- amorphous Ga-Zn oxide (Ga:Zn = 1:5), Zn atom (bonded to 4 O; 2.83 Å from the defect) at interstitial H (charge -1; as a hydroxyl; nearest metals Ga at 2.4 Å, Zn at 2.6 Å, Zn at 2.7 Å, Zn at 2.8 Å and Zn at 2.8 Å): HSE06 on r2SCAN geometries (remark: such values missed their lab check; a learned potential made the glass; metals trap two of the electrons, and in HSE06 such forms are almost never as stable as charge +1; includes a lasting rearrangement of the glass) ⁶⁷Zn NQCC (C_Q) 26.2 MHz
- amorphous In-Zn-O with In:Zn = 1:2, Zn atom (bonded to 4 O at 1.97 to 2.00 Å), non-defective cell, melt-quench realization 5: HSE06 on r2SCAN geometries (remark: such values missed their lab check; a learned potential made the glass) ⁶⁷Zn NQCC (C_Q) 17.0 MHz